Computed values

V_O with 2 added H near the a-La$_{2}$O$_{3}$/a-SiO$_{2}$ interface (1.6 Å into the amorphous SiO2 from interface 1) was studied in DFT-r2SCAN (remark: one site in one model; a nearby site is lower; a lower state of another sort isn't counted; not checked against measurements), where its binding energy of 2 H relative to free atoms (positive = bound), in charge state +1 before and after equals 4.62 eV.

Within DFT-HSE06, an O vacancy decorated with 2 H atoms in the interfacial region of orthorhombic HfO$_{2}$(100) on amorphous SiO$_{2}$ (0.3 Å into the orthorhombic HfO2 from interface 1) (remark: one site in one model; includes a wider rearrangement of the stack; the passivant doesn't stay bonded at the defect; its depth differs with its charge; not checked against measurements) is found to have a binding energy (positive if bound) relative to 2 free H atoms (Fermi level at the VBM of orthorhombic HfO2) of 10.89 eV.

an N vacancy with added 2 H near the interface of Al2SiO5 on GaN(0001) (1.5 Å into the GaN from interface 1, the Ga face, (0001), of GaN against Al2SiO5) was studied in DFT-r2SCAN (remark: one site in one model; the defect moves or rebonds away from this site; includes a wider rearrangement of the stack; the passivant doesn't stay bonded at the defect; an unsure charge correction; not checked against measurements), where its E$_{b}$(2 H), free-atom reference, positive if bound, E$_{F}$ at E$_{V}$(GaN) equals 5.30 eV.

Within DFT-HSE06, V_O with 2 added H near the a-Hf$_{0.5}$Zr$_{0.5}$O$_{2}$/a-SiO$_{2}$ interface (1.2 Å into the amorphous Hf0.5Zr0.5O2 from interface 1) (remark: one site in one model; not checked against measurements) is found to have an energy released on binding 2 free H atoms, for E$_{F}$ = E$_{CBM}$ of amorphous Hf$_{0.5}$Zr$_{0.5}$O$_{2}$ of 2.14 eV.